Simulation summary

With DFT (r2SCAN), we obtain for Pb2RhTaO6 [#225] an elastic shear modulus of 78 GPa and an elastic modulus of 206 GPa.